DFT results

formula, symmetry, case, theory, cell volume per atom [Å³ per atom]
In5AlAs2P4, P1, -0.5% biaxial strain in the (010) plane, r2SCAN meta-GGA, 25.5
rhombohedral BiLuO3, R3c, -, r2SCAN meta-GGA, 15.2